When MgCd3SeTe3 (P3m1) (-3.6% biaxial strain in the (0001) plane) is calculated with MN15-L, the calculated E_g is 0.91 eV.

We ran PET-OMat-S (machine-learned potential) on Au3CoIn2 (P3m1) (remark: without LO-TO splitting) and found that its highest optical phonon frequency at Γ is 212 cm⁻¹.

When In₄AlP₄Sb (Imm2, No. 44) is calculated with GAM, the modulus of rigidity (Hill average) is 33.11 GPa, the Hill-averaged Young's modulus is 82.72 GPa, the Poisson's ratio (Hill) is 0.249, the calculated Vickers hardness (empirical relation) is 5.000 GPa and the longitudinal acoustic velocity (polycrystalline average) is 4.690 km s⁻¹.

We ran LC-ωPBE on C48H20Cl4 (P-1) (at 4 GPa) and found that its calculated E_g is 6.17 eV.

We ran B1WC on RbKMg₂BiSb (Aem2, No. 39) (remark: doubtful: it includes the strain energy of another functional's geometry) and found that its energy relative to the ordered Imm2 structure is -0.085 meV/atom.

We ran rMS-RPBEl on magnesium ditantalate (MgTa₂O₆) (Cmmm, No. 65) (remark: doubtful: it includes the strain energy of another functional's geometry) and found that its formation enthalpy is -2.63 eV/atom.

When TiRhPtCu (Pmmm, No. 47) (under 6 GPa) is calculated with SG4, the D(E) averaged from about 0.2 eV below to about 0.2 eV above E_F is 0.204 states/eV per atom and the mean carrier speed at the Fermi energy is 4.189 10⁵ m/s.

We ran GW (G0W0@r²SCAN) on C₄H₃F₂N (Pbca, No. 61) (under 3 GPa) and found that its calculated lowest direct band-gap energy E_dir is 5.804 eV.

When PdPt₂AsTe (P2₁/m, No. 11) is calculated with PBEsol+DMFT, the maximum long-time d-shell magnetic moment in the paramagnetic phase is 0.015 μ_B, the largest equal-time local magnetic moment of any d shell is 0.738 μ_B and the quasiparticle mass enhancement factor m*/m_b is 1.009.

We ran TASK on ordered AlP₀.₂Sb₀.₈ (I4̄, No. 82) and found that its reciprocal of the direction-averaged inverse hole effective mass is 0.289 m₀.

When Ba₂AlO₃Br (P4/nmm, No. 129) is calculated with MACE-MPA-0 (machine-learned potential), the elastic tensor component C44 is 6.05 GPa, the Poisson's ratio (Hill) is 0.220, the longitudinal acoustic velocity (polycrystalline average) is 3.185 km s⁻¹, the transverse wave speed c_T in a polycrystalline solid is 1.910 km s⁻¹ and the Debye temperature Θ_D from the average sound velocity is 231.5 K.

When Ga₄Al₃N₃As₄ (Imm2, No. 44) is calculated with r2SCAN meta-GGA, the a-axis length is 3.668 angstrom, the lattice parameter b is 3.676 angstrom, the lattice parameter c is 35.23 angstrom, the theoretical density is 4.905 g/cm3, the mean NN distance is 2.188 angstrom and the d_min(Ga–first shell) is 2.040 angstrom.

When Ir₂VAl (Fm3̄m, No. 225) (fixed Mn₂VAl cell) is calculated with DFT (PBEsol), the magnetic moment per atom is 0.43 μB per atom.

We ran DFT (PBEsol) on Ga₇PAs₄Sb₂ (R3m, No. 160) (fixed In₇PAs₄Sb₂ cell) and found that its elastic tensor component C44 is 25.32 GPa, its Poisson's ratio (Hill) is 0.031, its longitudinal acoustic velocity (polycrystalline average) is 3.536 km s⁻¹, its transverse wave speed c_T in a polycrystalline solid is 2.460 km s⁻¹ and its Debye temperature Θ_D from the average sound velocity is 257.5 K.

When Au₃VS₃Te (R3m, No. 160) is calculated with DD-RSH-CAM, the calculated E_g is 1.28 eV.

When Pb₃SeTe₂ (P3̄m1, No. 164) is calculated with AM05, the atomic volume is 32.5 Å³ per atom.

When ZnGaSnAs3 (Imm2) is calculated with HSE06 hybrid DFT, the calculated lowest direct band-gap energy E_dir is 0.501 eV and the reciprocal of the direction-averaged inverse hole effective mass is 0.085 m₀.

We ran r2SCAN meta-GGA on silver indium diselenide (AgInSe₂) (P4₂/m, No. 84) (uniaxial strain ε = +1% along [100]) and found that its strain energy per atom is 0.073 meV/atom and its uniaxial stress (tension positive) is 0.093 GPa.

When TiGeO4 (Cm) is calculated with DFT (PBEsol) (remark: doubtful: two programs disagree under PBEsol), the m_e* is 6.86 m₀.

We ran HSE06 hybrid DFT on ordered GaSb₀.₆As₀.₄ (C2, No. 5) and found that its calculated E_g is 0.89 eV.

We ran HSE06 hybrid DFT on TlInAl₂Po₄ (I422, No. 97) and found that its calculated E_g is 0.28 eV.

We ran WC on SrNiGa₆ (P4/mmm, No. 123) and found that its D(E) averaged from about 0.2 eV below to about 0.2 eV above E_F is 0.305 states/eV per atom.

We ran PET-OMat-S (machine-learned potential) on NbCr₄Mo₅ (P4/mmm, No. 123) (remark: without LO-TO splitting) and found that its highest optical phonon frequency at Γ is 299 cm⁻¹.

We ran HSE06 hybrid DFT on CuGa4AlTe8 (P-42m) (+3% uniaxial strain along [001]) and found that its calculated E_g is 1.00 eV.